Calculated properties

We ran HSEsol on TaIn₁₇Sb₆S₃₆ (space group Pm, No. 6) and found that its theoretical E_gap is 0.56 eV.
When Tc₄Ti₂Sc (space group R3̄m, No. 166) is calculated with r²SCAN, the V/N is 15.3 Å³/atom.
We ran r²SCAN on InIr₂Th₂ (space group Cmmm, No. 65) and found that its ρ is 13.18 g/cm^3, its decomposition energy ΔE_d (compound minus competing phases) is 39 meV/atom, its energy of cohesion is 6.63 eV per atom and its DOS(E_F) is 0.45 per eV per atom.
When KLiAgSbSeS3 (space group P1) is calculated with r²SCAN+rVV10, the modulus of elasticity in shear is 13 GPa and the Young's modulus E is 35 GPa.